DFT results

Formula	Symmetry	Method	Remark	Energy of mixing from Pd3In and Mg3In in the Pm-3m structure [meV/atom]
Mg2PdIn	P4/mmm, no. 123	DFT-PBEsol	doubtful: the cell and its end members may not have kept one structure	-168.0